clean molybdenum (110) surface, reaction EtI → I* + C2H5* (EtI = iodoethane), 1.12 nm² supercell by RPBE//r²SCAN+rVV10 (remark: r2SCAN+rVV10 missed its lab check on barriers; a lower path may exist) -> activation barrier (from the adsorbed state) 0.12 eV, transition-state energy (relative to the separated reactants) -0.43 eV
zinc-blende aluminum arsenide (space group F$\bar{4}$3m), carbon incorporated on the aluminum sublattice, defects of charge -1 at 1 × 10²⁰ cm⁻³, no scattering by free electrons or holes by HSE06 (partly with r²SCAN force constants) + T-matrix and Boltzmann transport (remark: the same calculation in r2SCAN missed its lab check on dopants that give free carriers; the defect's scattering is probably a little low; from a small supercell, whose images affect the defect strongly; the force constants are rough) -> lattice thermal conductivity at 200 K 54.9 W/(m K), lattice thermal conductivity at 400 K 33.3 W/(m K), lattice thermal conductivity at 600 K 24.0 W/(m K)